Simulation summary

Compound	Space group	Case	Method	Ionization potential (IP) [eV]
Ca1 Mg2 Sb2(0001) slab	#164	7.6 Å film	HSE06@PBE	4.4
Al3 As2 P1(11$\bar{2}$0) slab	#156	4.0 Å film	HSEsol	6.3